Calculated properties

Mo3ReS4Se4 (P-6m2, no. 187), (0001) plane strained biaxially by +2% | DFT-PBEsol | net magnetization 0.00 μ_B/atom
ScGe2InTe5 (P3m1, no. 156) | vdW-DF-cx (remark: doubtful) | average DOS within approximately ±0.2 eV of the Fermi level 0.142 states/eV per atom
Co2Al5 (P63/mmc), +3% biaxial strain in the (0001) plane, other dimensions held | DFT (r2SCAN) | average DOS within approximately ±0.4 eV of the Fermi level 0.291 states/eV per atom | ΔE vs. the undeformed cell 23.88 meV/atom | half-trace of the in-plane stress tensor (compression negative) 8.934 GPa
Co2Pt3Si10 (I4/mmm, no. 139), (001) plane strained biaxially by -1.2% | DFT (r2SCAN) | average DOS within approximately ±0.4 eV of the Fermi level 0.164 states/eV per atom | ΔE vs. the undeformed cell 2.332 meV/atom | half-trace of the in-plane stress tensor (compression negative) -2.075 GPa